Calculated properties

Zn$_2$SiO$_4$ phase III, +0.5% biaxial strain in the (010) plane by DFT (r2SCAN) => elastic strain energy 0.250 meV per atom, avg. in-plane stress (+ = tension) 0.639 GPa
γ-TiAl in P4/mmm, +3.6% shear strain between [001] and [110] by EAM (force field) => elastic strain energy 6.255 meV per atom, shear stress 3.328 GPa
In3GaAs3Sb in Pm, -1.5% uniaxial strain along [001] by hybrid DFT (HSE06) (remark: doubtful: the k-mesh, or the interpolation on it, may be too coarse) => elastic strain energy 0.713 meV per atom, applied uniaxial stress (σ > 0 for tension) -0.904 GPa
Al3 As1 Ga1 N3 in P3m1, -1.6% biaxial strain in the (0001) plane by DFT-LDA (remark: doubtful) => elastic strain energy 5.156 meV per atom
BaZnBO3F in P-6, +3% biaxial strain in the (11-20) plane by PET-MAD-S 1.6 (machine-learned potential) => elastic strain energy 9.662 meV per atom, avg. in-plane stress (+ = tension) 3.695 GPa
BaCaAs2 in P-6m2, +2% uniaxial strain along [1-100] by DFT (r2SCAN) => elastic strain energy 2.380 meV per atom, applied uniaxial stress (σ > 0 for tension) 1.222 GPa
potassium tantalum oxide KTaO$_3$ in Pm$\bar{3}$m, +1.2% uniaxial strain along [001] by DFT (PBEsol) => elastic strain energy 2.346 meV per atom, applied uniaxial stress (σ > 0 for tension) 4.859 GPa
MgCN2 in R-3m, +3% uniaxial strain along [0001] by DFT (PBEsol) => elastic strain energy 10.41 meV per atom, applied uniaxial stress (σ > 0 for tension) 10.51 GPa
As1 Cd1 I1 Sr1 in R$\bar{3}$m, +2% biaxial strain in the (0001) plane, other dimensions held by rVV10 => elastic strain energy 5.901 meV per atom, avg. in-plane stress (+ = tension) 1.352 GPa
V2In in I4/mmm, -3% biaxial strain in the (001) plane, other dimensions held by PET-MAD-S 1.6 (machine-learned potential) => elastic strain energy 30.87 meV per atom, avg. in-plane stress (+ = tension) -11.22 GPa
Cs-Cu-Ag compound Cs$_4$Cu$_3$Ag in Pmm2, +2% biaxial strain in the (001) plane, other dimensions held by r2SCAN+D3(BJ)-ATM => elastic strain energy 2.964 meV per atom, avg. in-plane stress (+ = tension) 0.595 GPa
zeta′-Au$_5$Sn, +1.5% uniaxial strain along [0001], other dimensions held by DFT (PBEsol) (remark: doubtful: the k-mesh, or the interpolation on it, may be too coarse) => elastic strain energy 2.471 meV per atom, applied uniaxial stress (σ > 0 for tension) 2.931 GPa